Computed values

In$_{2}$PdY$_{6}$ (space group P-62m, #189), zirconium on the yttrium site (Zr$_\text{Y}$) (14-fold site), 1 in 18 by rev-vdW-DF2 (remark: doubtful: it includes the strain energy of another functional's geometry) → substitutional energy 0.42 eV
HfTa5Mo4 (space group P4/mmm), (101) surface, 9.5 Å film by r2SCAN+SOC (remark: doubtful: it includes the strain energy of another functional's geometry) → γ$_{surf}$ 3.03 J/m2
cation-ordered rock-salt Li$_{3}$NbO$_{4}$, germanium on the niobium site (Ge$_\text{Nb}$), 1 in 4 by LDA+U → total spin magnetic moment of the cell 1 Bohr magnetons, largest local magnetic moment (spin contribution) 0.215 Bohr magnetons
Ba$_{2}$InO$_{6}$Os (space group Fm-3m, #225), neutral oxygen vacancy (V$_\text{O}$), 40-atom cell, from the pure elements by r²SCAN (remark: not the ground state) → E$_{form}$ 4.61 eV
W2VSnS8 (space group Imm2) by r2SCAN+rVV10 → cell length a 3.270 Å, length of lattice vector b 24.59 Å, c 5.702 Å
AsGa$_{4}$N$_{3}$ (space group Pmn2$_{1}$, #31), neutral nitrogen vacancy (V$_\text{N}$) (site 2 of 3), 32-atom cell, from the pure elements by DFT-LDA (remark: doubtful: it includes the strain energy of another functional's geometry) → E$_{form}$ 3.24 eV
ordered W$_{0.4}$Mo$_{0.6}$S$_{2}$ (space group Cm, #8), atomically thin sheet, 2 layers by r2SCAN+D3(BJ) → mean nearest-neighbor separation 2.401 Å, height difference Δz between the highest and lowest atoms 9.309 Å, mean layer spacing 6.187 Å
Co$_{3}$Cu$_{3}$S$_{8}$ (space group R-3m, #166), neutral copper antisite on the cobalt site (Cu$_\text{Co}$), 28-atom cell, from the pure elements by r²SCAN → E$_{form}$ 1.62 eV
BeSTe$_{2}$Zn$_{2}$(10-10) surface (space group P6$_{3}$mc, #186), 10.4 Å film by PBEsol+D3 → IP 5.08 eV
L21 AlCo$_{2}$Ti, rhenium on the aluminum site (Re$_\text{Al}$), 1 in 8 by r²SCAN → substitutional energy 1.64 eV
Ag$_{5}$Br$_{2}$F$_{3}$(100) surface (space group C2/m, #12), 15.4 Å film by HSE → calculated smallest direct gap 1.251 eV
AsCu$_{3}$S$_{4}$ (space group P-43m, #215), titanium on the copper site (Ti$_\text{Cu}$), 1 in 12 by rev-vdW-DF2 (remark: doubtful: the average over energy may be far from the value at the Fermi level itself, and can even change the other way) → N(E) within ~0.4 eV of E$_{F}$ 0.399 states/eV per atom
ScZr3Sn2 (space group P-4m2), neutral C interstitial, 24-atom cell, from the pure elements by GGA-PBEsol → E$_{form}$ -0.74 eV
ordered Zn$_{0.5}$Cd$_{0.5}$S (space group Pm, #6) by GGA-PBEsol → formation energy from the elements -0.70 eV atom⁻¹
NiSc$_{2}$Zn$_{3}$ (space group R-3m, #166), neutral scandium antisite on the zinc site (Sc$_\text{Zn}$), 24-atom cell, from the pure elements by WC (remark: doubtful: it includes the strain energy of another functional's geometry) → E$_{form}$ 0.64 eV
AlTi$_{3}$(100) surface (space group Pmmn, #59), 9.2 Å film by TM → vacuum work function 4.49 eV
BaBiFMg (space group P4/nmm, #129), silver on the magnesium site (Ag$_\text{Mg}$), 1 in 8 by r2SCAN+rVV10 → largest local magnetic moment (spin contribution) 0.112 Bohr magnetons
Ca2Sn2AsP, (110) film, about 12 Å thick, with Sr for the outermost Ca by HISS+SOC → calculated band-gap energy 0.00 eV
ordered In$_{0.4}$Ga$_{0.4}$Al$_{0.2}$Sb(100) surface (space group I-4m2, #119), 6.7 Å film by HSE → calculated band-gap energy 0.48 eV
Zn$_{3}$Zr (space group Pm-3m, #221), scandium on the zirconium site (Sc$_\text{Zr}$), 1 in 8 by r²SCAN → substitutional energy 0.08 eV
Zr3FeN (space group Cmcm) by GGA-PBEsol → Debye temperature (elastic) 457.1 K
InSiTe$_{3}$ (space group P-31m, #162), cobalt on the indium site (Co$_\text{In}$), 1 in 6 by r2SCAN0 → calculated largest gap near E$_{F}$ 1.923 eV, calculated occupied-unoccupied gap 1.923 eV
H$_{4}$PtSr$_{2}$ (space group I4/mmm, #139), cobalt on the platinum site (Co$_\text{Pt}$), 1 in 5 by r2SCAN+rVV10 → total spin magnetic moment of the cell 1 Bohr magnetons
AgAsO3 (space group C2/m), (110) surface, 8.2 Å film by r²SCAN → calculated band-gap energy 1.68 eV
ordered Cd$_{0.5}$Hg$_{0.5}$S$_{0.25}$Te$_{0.75}$ (space group Cm, #8) by Stillinger-Weber (force field) → V/N 31.4 Å3/atom
CoSiTi (space group P31m, #157), rhenium on the silicon site (Re$_\text{Si}$) (next to 6 Co and 3 Ti), 1 in 9 by HSE → N(E) within ~0.4 eV of E$_{F}$ 0.428 states/eV per atom
Ge$_{2}$Hf$_{3}$ (space group P4/mbm, #127) by optB88-vdW → N(E) within ~0.4 eV of E$_{F}$ 0.674 states/eV per atom
ordered RhNiAs$_{0.5}$P$_{0.5}$ (space group P4mm, #99), antimony on the arsenic site (Sb$_\text{As}$), 1 in 4 by HISS → N(E) within ~0.4 eV of E$_{F}$ 0.105 states/eV per atom
AlBaMgPt$_{2}$ (space group I-4m2, #119), palladium on the platinum site (Pd$_\text{Pt}$), 1 in 10 by r2SCAN+rVV10 → N(E) within ~0.4 eV of E$_{F}$ 0.432 states/eV per atom
InMg$_{7}$ (space group P-6m2, #187), tin on the magnesium site (Sn$_\text{Mg}$) (site 2 of 3), 2.38% Sn by r²SCAN → cell length a 6.390 Å, c 5.128 Å, ⟨d⟩ from the doped site to its 12 NNs 3.188 Å, relative change in mean atomic volume 0.180 %
GaNbO$_{4}$ (space group C2/m, #12), sulfur on the oxygen site (S$_\text{O}$) (site 1 of 4), 1 in 24 by MACE-MPA-0 (machine-learned potential) → substitutional energy 4.04 eV
ordered AlP$_{0.4}$As$_{0.2}$Sb$_{0.4}$ (space group Imm2, #44) by r²SCAN → directional harmonic mean hole mass ⟨1/m$_{h}$*⟩⁻¹ 0.322 m0